Computed values

crystal; space group; system; functional; remark; result
Ge(100)-(2×1) with one OH and one H coadsorbed on each dimer in a non-alternating arrangement along the row; -; "F atom (in F5W; bonded to W) of the adsorbed product of the step O-H* + WF6 → O-WF5* + HF, coverage 0.78 per nm²"; r²SCAN+rVV10; the product may have lower forms; "interatomic distance between bonded F and W atoms 1.87 Å; height h above the top non-H atom of the adsorbate-free slab 1.9 Å"
aqueous cleavage of the Ti-N bond of Ti(OH)3-NHTi(OH)3 (a cluster model of the oxidised surface of a nitride of Ti) by two HF; -; 3 further explicit waters, etchant at 1 mol/L, its parts already together, a path on which the metal first binds the new group; ωB97M-V/SMD//B3LYP-D4; "this method missed its lab check; the change with temperature is unreliable; the metal has fewer neighbors than in many solids, so may react far more easily than its film; the metal may hold too few waters; ωB97M-V's barriers on metals are below measured ones; forms with a further bridge, which can be much lower, were left out"; "effective activation Gibbs energy at 80 °C (maximum rise above the lowest preceding minimum, reactants included) 33.4 kJ mol⁻¹; log10 of the per-bond transition state theory rate in s⁻¹ at 80 °C with 1 M preformed etchant complex 7.9"
solid Fe(C17H29)(C17H23) (C17H29 has SMILES CC(C)(C)c1cc(C(C)(C)C)[c-](C(C)(C)C)c1, C17H23 has SMILES CC(C)(C)c1c[c-](C(C)(C)C)c2ccccc12); -; molecular crystal, space group P21/c, 4 formula units per primitive cell; PBE0-D4//rev-vdW-DF2; the same calculation in rev-vdW-DF2 missed its lab check on differences between like compounds; "E_sub (no ZPE or thermal corrections) 119.0 kJ mol⁻¹; sublimation enthalpy at 298 K, estimated as the static lattice energy magnitude minus 2RT 114.1 kJ mol⁻¹; D4 dispersion contribution to the static sublimation energy 146.9 kJ mol⁻¹"
amorphous indium gallium zinc oxide with an atomic ratio of In:Ga:Zn = 2:3:1; -; "In atom (neighbours O at 2.07, 2.12 and 2.16 Å; H at 1.97 Å; nearest metal Ga at 2.99 Å; 1.79 Å from the defect) at an O vacancy with one H 2.3 Å away (charge 0; as H on metal; the missing O was bonded to 2 In and 1 Ga; the metals nearest to the vacant site are Ga at 1.7 Å, In at 1.8 Å, In at 2.5 Å, Ga at 2.9 Å and Zn at 3.1 Å)"; HSE06 on r²SCAN geometries; "a learned potential made the glass; this form is never the stable one in HSE06"; "Ns↑ − Ns↓ in the atom's PAW sphere 0.048 electrons; on-site p spin magnetisation within the PAW radius 0.039 electrons; d-orbital spin population in the atom's PAW sphere 0.013 electrons"
argutite (GeO2); -; substitutional Ni on the Ge site, net spin 0 μB at charge 0 and 1 μB at charge -1; HISS; such values missed their lab check; luminescence band width at 0 K for capture of an electron by the defect with charge 0 0.67 eV
AbC BaC-stacked SnSSe on SnSe2, with SnSSe ordered Se-Sn-S from the bottom; -; sites lettered from the bottom, anions in capitals, strained to a common lattice; HSE06 on r²SCAN+rVV10 geometries; not checked against measurements; theoretical E_gap 1.32 eV
amorphous In-Ga-Zn oxide (In:Ga:Zn = 1:3:6); -; "Zn atom (bonded to 4 O; 2.94 Å from the defect) at an O vacancy (charge +2; the missing O was bonded to 1 Ga and 2 Zn; nearest metals Zn at 2.3 Å, Zn at 2.4 Å, Ga at 2.5 Å, Zn at 2.9 Å and Ga at 3.0 Å)"; LAK on r²SCAN geometries; "such values missed their lab check; a learned potential made the glass"; zinc-67 quadrupolar coupling C_Q 29.9 MHz
splitting of the germanium model compound Ge(OH)2F-GeH3 at the Ge-Ge bond by the HF2⁻ anion in water; -; 3 further explicit waters, etchant at 1 mol/L, an alternative to the lowest path found, associative path; ωB97M-V/C-PCM//B3LYP-D4; "this method missed its lab check; the vibrations don't confirm a saddle; ωB97M-V's barriers for Ge and SiGe are far above those from measured etch rates"; effective activation Gibbs energy at 25 °C (maximum rise above the lowest preceding minimum, reactants included) 132.8 kJ mol⁻¹
OsSi; Pm-3m; -; DFT (r2SCAN); not checked against measurements; bulk ballistic conductance per unit area along [001] at room temperature 0.434 ×10¹⁵ S/m²
Ru2Al3; I4/mmm; substitutional Zr on the Al site, the lowest of the inequivalent sites, rich limits set by the pure elements or spontaneous vacancies, ignoring other compounds; PBEsol on r²SCAN geometries; not checked against measurements; "solution energy of Zr under Ru-rich conditions, relative to bulk Zr -1.24 eV; solution energy of Zr under Al-rich conditions, relative to bulk Zr -0.12 eV"
the gas-phase protolysis Ti(OH)F3 + H2O → Ti(OH)2F2 + HF; -; -; r²SCAN-D4//ωB97X-D3(BJ); the same calculation in ωB97M-V missed its lab check on transition metals' reaction enthalpies; enthalpy of reaction at 298 K 46.9 kJ mol⁻¹
C on O's site with added H near the interface of amorphous Al2O3 on amorphous InGaZnO4; -; 6.3 Å into the amorphous InGaZnO4 from interface 2; HISS; "one site in one model; the defect moves or rebonds away from this site; an unsure charge correction; its depth differs with its charge; the passivant doesn't stay bonded at the defect; not checked against measurements"; "Eb(H) at EF = EV of a-InGaZnO4 (vs. free H atom, Eb > 0 means bound) 5.40 eV; H binding energy with EF at midgap of a-InGaZnO4 (free-atom reference, positive = bound) 3.63 eV; energy required to remove the H atom to a free atom, with the Fermi level at the CBM of amorphous InGaZnO4 1.85 eV"
oxygen vacancy near the a-La2O3/a-HfO2 interface; -; 1.3 Å into the amorphous HfO2 from interface 1, at a site bonded to 3 Hf + 1 La, Fermi level at the VBM of amorphous La2O3, against O2 molecules; HISS; "one site in one model; the defect moves or rebonds away from this site; a lower structure may be missing; not checked against measurements"; formation energy, charge state +2 -2.04 eV
hydroxylated wurtzite ZnO(10-10) with 3.0 terminal OH, 3.0 bridging OH and 3.0 H2O per nm²; -; reaction O-H* + ZrCp(NMe2)3 → O-Zr(C5H5)(NMe2)2* + HNMe2 (first ligand exchange), 1.34 nm² cell; RPBE//r²SCAN+rVV10; not checked against measurements; "E_ads before reaction (negative = bound) 0.65 eV; energy change on going from the separated reactants to the separated products -0.28 eV; reaction energy from separated reactants to adsorbed products, before desorption 0.85 eV; desorption energy of the volatile product -1.12 eV"
pristine W(110); -; ordered monolayer of the carboxylic acid C12H24O3 (R-COOH → RCOO* + ½ H2, R = 11-hydroxyundecyl), 4.72 molecules per nm², 1 per cell; r²SCAN+rVV10 on rev-vdW-DF2 geometries; "this kind of calculation missed its lab check; such changes were mostly too negative; a carboxylate has bent over, and binds through its carbon too"; Φ_coated − Φ_uncoated -0.74 eV
reaction TiCp2(NH)* + H* → TiCp(NH)* + CpH* on N/Ti-terminated TiN(100); -; -; r²SCAN+rVV10//rev-vdW-DF2; "the same calculation in rev-vdW-DF2 missed its lab check; only an estimate, as no saddle converged"; activation barrier with respect to the separately adsorbed reactants 0.84 eV